Simulation summary

tetragonal FeNi$_9$Ga$_2$ in P4/mmm, (113) facet / RPBE / adsorption energy of CO by RPBE: -1.73 eV
orthorhombic TmAuAl$_2$ in Cmcm, (010) facet / RPBE / adsorption energy of CO by RPBE: -1.15 eV
cubic cesium aluminate (CsAlO$_2$) in Fd$\bar{3}$m, (111) facet / RPBE / adsorption energy of CO by RPBE: -0.33 eV / adsorption energy of H2O by RPBE: -0.80 eV / adsorption energy of CO less that of H2O by RPBE: 0.48 eV
Pt5S4 in P21/c / RPBE / adsorption energy of CO by RPBE: -0.84 eV